At the r2SCAN+rVV10 level, the reaction Si-H + HBr → Si-Br + H2 of one molecule with one Si-H bond in Si44N62H26 supercell representing amorphous SiN:H with 20 at% H (at one 1.48 Å bond picked as typical, with the attacked Si bonded to 2 H and 2 N, and the leaving H to 1 Si) (remark: the glass is a bond-switching model) shows a zero-point contribution to the precursor-state energy (referenced to the gas-phase molecule and pristine glass) of 0.06 eV and a ZPE correction to the reaction energy (relative to the free gas and the empty glass, by-product removed to the gas phase) of -0.10 eV.

At the r2SCAN+rVV10 level, the reaction Si-OH + NH3 → Si-NH2 + H2O of one molecule with one Si-OH bond in amorphous SiO2 with one OH group per six Si atoms (Si36O75H6 model) (at one 1.61 Å bond picked as typical, with the attacked Si bonded to 4 O, and the leaving O to 1 H and 1 Si at an angle of 125° to the bond) (remark: the glass is a bond-switching model) shows a zero-point contribution to the precursor-state energy (referenced to the gas-phase molecule and pristine glass) of 0.16 eV, a zero-point correction to E_TS, with the free gas and the empty glass as reference of -0.01 eV and a ZPE correction to the reaction energy (relative to the free gas and the empty glass, by-product removed to the gas phase) of -0.02 eV.

At the r2SCAN+rVV10 level, the reaction Sc-O + H2O → Sc-OH + H-O of one molecule with one Sc-O bond in Sc2O3 (amorphous) (at one 2.14 Å bond picked as typical, with the attacked Sc bonded to 6 O, and the leaving O to 4 Sc at angles of 97°, 98° and 118° to the bond) (remark: a learned potential made the glass; other bonds change too) shows a zero-point contribution to the precursor-state energy (referenced to the gas-phase molecule and pristine glass) of 0.11 eV.

According to r2SCAN+rVV10, the reaction Ti-O + H2O → Ti-OH + H-O of one molecule with one Ti-O bond in amorphous SrTiO3 (at one 1.76 Å bond picked for a low transition state, with the attacked Ti bonded to 5 O, and the leaving O to 1 Ti and 2 Sr at angles of 96° and 141° to the bond) (remark: a learned potential made the glass; other bonds change too) has a zero-point contribution to the precursor-state energy (referenced to the gas-phase molecule and pristine glass) of 0.10 eV.